In2SeS (P212121) by r2SCAN+rVV10 -> volumetric mass density 5.58 g/cm3, energy above the convex hull of competing phases 20 meV/atom, atomization energy per atom 3.41 eV per atom
Sm2LuSi6N11 (P4bm) by r2SCAN meta-GGA -> volumetric mass density 5.56 g/cm3
TiAl7 (P4/nmm) by r2SCAN meta-GGA -> volumetric mass density 3.11 g/cm3, energy above the convex hull of competing phases 25 meV/atom, atomization energy per atom 3.92 eV per atom, D(EF) 0.41 per eV per atom
Er2GaSi (Pmc21) by r2SCAN+rVV10 -> volumetric mass density 8.31 g/cm3, energy above the convex hull of competing phases 6 meV/atom, D(EF) 0.58 per eV per atom
Li2MgZnTi12N16 (P4/mmm) by r2SCAN meta-GGA -> volumetric mass density 5.03 g/cm3, energy above the convex hull of competing phases 51 meV/atom, atomization energy per atom 6.00 eV per atom, D(EF) 0.15 per eV per atom
Y2ThGe4Si8O4 (R-3m) by r2SCAN meta-GGA -> volumetric mass density 4.59 g/cm3, energy above the convex hull of competing phases 12 meV/atom, atomization energy per atom 5.53 eV per atom
Ba6CoSc2Ta3O18 (P-6m2) by r2SCAN+rVV10 -> volumetric mass density 7.27 g/cm3, energy above the convex hull of competing phases 23 meV/atom, atomization energy per atom 6.76 eV per atom
GeS2F12 (Pnnm) by optB86b-vdW -> volumetric mass density 2.86 g/cm3, energy above the convex hull of competing phases -50 meV/atom